compound & symmetry & method & remark & result \\
\hline
Mg23Y6As & Fm-3m & r²SCAN & - & average Y Bader charge 1.37 e; average Mg Bader charge -0.26 e; average As Bader charge -2.18 e \\
InV4C2S & P-6m2 & r²SCAN & metallic, and in good metals electrons carry most of the heat & bulk-to-shear modulus ratio 1.57; vl 7.21 km s⁻¹; shear wave velocity 4.23 km s⁻¹; Debye sound velocity vD 4.69 km s⁻¹; Debye temp. 607 K; κL,min 1.6 W m⁻¹ K⁻¹ \\